{"compound": "CaMgSi", "space_group": "P4/nmm, no. 129", "method": "DFT (PBEsol)", "softest optical mode frequency at q = 0 (negative if unstable) [cm⁻¹]": 138.4}
{"compound": "Ga2PAs", "space_group": "Pmn21", "experiment": "GaP0.5As0.5 (alloy, F-43m): thermal conductivity 0.14 W/(cm K) (polycrystal, 273 K, Te-, Se- or Si-doped, n = 2-4e18 cm-3)", "method": "DFT (r2SCAN)", "softest optical mode frequency at q = 0 (negative if unstable) [cm⁻¹]": 79.03, "lattice thermal conductivity (κxx + κyy + κzz)/3 at 300 K [W/m-K]": 38.99, "Tr(κL)/3 at 300 K with zero isotopic mass variance [W/m-K]": 40.07}
{"compound": "YRhAu2", "space_group": "P4/mmm, no. 123", "method": "DFT (PBEsol)", "softest optical mode frequency at q = 0 (negative if unstable) [cm⁻¹]": 97.94}
{"compound": "SrPbCdO2Br2", "space_group": "Cm", "system": "on the lattice of BaPbCdO2Br2", "method": "hybrid DFT (HSE06)", "softest optical mode frequency at q = 0 (negative if unstable) [cm⁻¹]": 35.38}